Compound & Space group & Theory & Result \\
\hline
TlPt5P & P4/mmm & r²SCAN & volume 16.1 Å³ per atom \\
SnY6Se3S2 & C2/m & r²SCAN & width of hyperbolic range 0.00 eV; mean interband ε2 from 800 to 2500 nm 22 \\
KLiPbF4 & P21/m & r²SCAN & energy above hull 62 meV/atom; cohesive energy 4.03 eV/atom; density 4.85 g/cm³; formation energy with spin-orbit coupling -2.730 eV/atom \\
ABW-type AlCsSiO4 & - & r²SCAN & electrons per atom (filled shells, O 2p) 5.2; band centre from the valence band top (filled shells, O 2p) -2.25 eV \\
V2TlCs3O8 & P-3m1 & r²SCAN & distance to the next valence band 0.00 eV \\
NpGaNaO5 & C2/c & r²SCAN & electron effective mass 3.60 electron masses \\
YScMg14 & P4/mmm & r²SCAN & states at the Fermi level per eV per atom of its element (Y 4d) 1.69; states at the Fermi level per eV per atom of its element (Sc 3d) 2.06 \\
FeCuI2Cl2 & P1 & r²SCAN+U+rVV10 & volume 29.8 Å³ per atom \\
InScSeS & R3m & r²SCAN & nearest neighbours (Sc–S) 2.56 Å; nearest neighbours (Sc–Se) 2.76 Å; nearest neighbours (In–Se) 3.08 Å \\
C4H12N2O10P2V2 & P21/c & r²SCAN+U+rVV10 & electrons per atom (filled shells, N 2p) 3.4; band centre from the valence band top (filled shells, N 2p) -8.35 eV; electrons per atom (filled shells, H 1s) 0.6; band centre from the valence band top (filled shells, H 1s) -6.99 eV; electrons per atom (filled shells, V 3d) 3.0; band centre from the valence band top (filled shells, V 3d) -3.51 eV \\
RuTa & Pmma & r²SCAN & unscreened plasma energy of free electrons 4.13 eV; least unscreened plasma energy over polarisations 2.35 eV; lowest plasmon 15.82 eV; sunlight absorbed by an opaque piece 42 %; daylight through a 10 nm film 16 %; width of hyperbolic range 0.00 eV \\
NiSrAs & P-6m2 & r²SCAN & mean Bader basin volume (Sr) 18.9 Å³; mean Bader basin volume (Ni) 18.6 Å³; mean Bader basin volume (As) 27.1 Å³ \\
ordered MgBr0.5Cl1.5 & R-3m & r²SCAN+rVV10 & electron mass (in the ab plane) 0.35 m_e; electron mass (along c) 0.41 m_e \\
InTl3Li6 & P21/m & r²SCAN & formation energy -0.28 eV per atom \\
Ir6MoTi & P4/mmm & r²SCAN & nearest neighbours (Ir–Ir) 2.70 Å; nearest neighbours (Mo–Ir) 2.72 Å; nearest neighbours (Ti–Ir) 2.73 Å \\
Fe5Ti2SiB2 & P4/mbm & r²SCAN & largest spin moment within a sphere 0.57 μB \\